[r2SCAN+rVV10] In(001) on a Nb(100) substrate: work of separation = 3.00 J/m², shortest distance across = 2.98 Å, contact potential = 0.328 eV
[r2SCAN+rVV10] Fm-3m CsF(100) on Pm-3m BaSnO3(100), fit 2: work of separation = 0.624 J/m², shortest distance across = 2.06 Å, interface dipole = -2.11 eV
[r2SCAN+rVV10] BiTeI/MoxW1−xSe2 (x = 0.75) vdW heterojunction: binding energy = 13.3 meV/Å², spacing = 3.63 Å, interface dipole = -0.0219 eV
[r2SCAN+rVV10] VTe2/monolayer antimonene: unrelaxed work of separation = 0.234 J/m², spacing = 3.71 Å, work function of the contact = 4.83 eV, change of vacuum level on adding the sheet = -0.144 eV
[r2SCAN+rVV10 with HSE06 band edges] Al5C3N(0001) on top of MnF2(101): valence offset (film less substrate) = 1.60 eV, conduction offset (film less substrate) = -0.918 eV
[r2SCAN+rVV10 with HSE06 band edges] B6P(10-11) on top of CdZnTe2(112) [zincblende (110)]: valence offset (film less substrate) = -0.690 eV, conduction offset (film less substrate) = 0.984 eV
[r2SCAN+rVV10] YNiSb(110) on a Si(110) substrate: work of separation = 2.23 J/m², shortest distance across = 2.28 Å, interface dipole = -1.43 eV
[r2SCAN+rVV10] CaZn2As2(0001) on a rhombohedral Al2O3(01-12) substrate, lattice match 2: work of separation = 0.949 J/m², shortest distance across = 2.07 Å, interface dipole = 0.351 eV
[r2SCAN+rVV10] ScPd3(100) on a PbSe(100) substrate: shortest distance across = 2.51 Å, interface dipole = 0.194 eV
[DFT-r2SCAN] sodalite-type Al6Cd4O12Te: calculated band gap = 3.13 eV
[r2SCAN+rVV10 with HSE06 band edges] TbHg(100)/cubic PbTiO3(100) interface (remark: this method failed a lab check: a barrier's change between two metals on one substrate; 4f levels left out): electron barrier = -0.0724 eV, hole barrier = 2.78 eV
[r2SCAN+rVV10] SnS/In2Se3-tet vdW heterojunction: binding energy = 15.0 meV/Å², spacing = 3.42 Å, interface dipole = 0.00468 eV
[r2SCAN+rVV10 with HSE06 band edges] ZnSe(100) on top of NdS2(100) (remark: 4f levels left out): valence offset (film less substrate) = 0.406 eV, conduction offset (film less substrate) = 1.73 eV
[r2SCAN+rVV10] TaO2(100) on a t-HfO2(100) substrate, lattice match 2: shortest distance across = 1.88 Å, interface dipole = 1.54 eV
[r2SCAN+rVV10] SrSn2As2(0001) on a cubic HfO2(111) substrate: shortest distance across = 3.19 Å, interface dipole = 0.0520 eV
[r2SCAN+rVV10 with HSE06 band edges] Sc2O3(110) (bixbyite structure) covered by In(101): electron barrier = 1.83 eV